First-principles data

| Compound | System | Method | Remark | Result |
|---|---|---|---|---|
| P-4m2 phase of GaAlAs2 with cadmium substituted for 3.12% of its aluminum atoms (3.4×10²⁰ dopants per cm³) | ordered alloy, neutral dopants in a periodic supercell, undoped r2SCAN lattice parameters, without SOC | LAK on r2SCAN geometries | the same calculation in HSE06 missed its lab check | rise of the absorption edge (undoped host with as many holes in rigid bands) 0.153 eV; optical effective mass (undoped host with as many holes in rigid bands) 0.483 m_e; unscreened plasma energy (undoped host with as many holes in rigid bands) 0.988 eV |
| Ta-doped InGaZnO4 (R3m, 4% of Ga sites, 4.9×10²⁰ cm⁻³) | crystalline, separate Ga and Zn layers, periodic dopants (q = 0), undoped r2SCAN cell, w/o SOC | r2SCAN meta-GGA | the same calculation in HSE06 missed its lab check | rise of the absorption edge (undoped host with as many electrons in rigid bands) 1.141 eV; optical effective mass (undoped host with as many electrons in rigid bands) 0.415 m_e; unscreened plasma energy (undoped host with as many electrons in rigid bands) 1.81 eV |
| wurtzite CdS (P63mc) with Ga on 1.39% of the Cd sites (2.8×10²⁰ cm⁻³) | periodic array of neutral dopants, at the undoped r2SCAN+rVV10 lattice, no spin-orbit coupling | LAK on r2SCAN geometries | the same calculation in HSE06 missed its lab check | rise of the absorption edge (undoped host with as many electrons in rigid bands) 0.715 eV; optical effective mass (undoped host with as many electrons in rigid bands) 0.317 m_e; unscreened plasma energy (undoped host with as many electrons in rigid bands) 1.10 eV |
| cubic In2O3 (space group Ia-3) in which Si replaces 1.56% of the In atoms (4.8×10²⁰ cm⁻³) | periodic neutral impurity centers of point group -3, first coordination shell of 6 O, pristine r2SCAN lattice vectors, non-SOC calculation | LAK on r2SCAN geometries | the same calculation in HSE06 missed its lab check; another form is close in energy, and other methods may prefer it | rise of the absorption edge (undoped host with as many electrons in rigid bands) 0.821 eV; optical effective mass (undoped host with as many electrons in rigid bands) 0.335 m_e; unscreened plasma energy (undoped host with as many electrons in rigid bands) 1.40 eV |
| Cu-doped ZnTe (F-43m, 5.6×10²⁰ cm⁻³, 3.12% of Zn sites substituted) | neutral dopants in a periodic supercell, lattice constants fixed at the undoped r2SCAN+rVV10 values, without SOC | LAK on r2SCAN geometries | the same calculation in HSE06 missed its lab check | rise of the absorption edge (undoped host with as many holes in rigid bands) 0.291 eV; optical effective mass (undoped host with as many holes in rigid bands) 0.528 m_e; unscreened plasma energy (undoped host with as many holes in rigid bands) 1.21 eV |
| P-4m2 phase of GaAlAs2 with zinc substituted for 3.12% of its gallium atoms (3.4×10²⁰ dopants per cm³) | ordered alloy, neutral dopants in a periodic supercell, undoped r2SCAN lattice parameters, without SOC | r2SCAN meta-GGA | the same calculation in HSE06 missed its lab check | rise of the absorption edge (undoped host with as many holes in rigid bands) 0.169 eV; optical effective mass (undoped host with as many holes in rigid bands) 0.467 m_e; unscreened plasma energy (undoped host with as many holes in rigid bands) 1.00 eV |
| substitutionally Sb-doped Zn2SnO4 (P4122) (12.5% of Sn sites, 1.5×10²¹ cm⁻³) | periodic neutral impurities, r2SCAN lattice of the undoped host, spin-orbit coupling neglected | r2SCAN meta-GGA | the same calculation in HSE06 missed its lab check | rise of the absorption edge (undoped host with as many electrons in rigid bands) 1.375 eV; optical effective mass (undoped host with as many electrons in rigid bands) 0.471 m_e; unscreened plasma energy (undoped host with as many electrons in rigid bands) 2.13 eV |
| GaAs (F-43m) with Hg on 3.12% of the Ga sites (6.9×10²⁰ cm⁻³) | periodic array of neutral dopants, at the undoped r2SCAN lattice, no spin-orbit coupling | HSE06 on r2SCAN geometries | this method missed its lab check | rise of the absorption edge (undoped host with as many holes in rigid bands) 0.437 eV; optical effective mass (undoped host with as many holes in rigid bands) 0.403 m_e; unscreened plasma energy (undoped host with as many holes in rigid bands) 1.53 eV |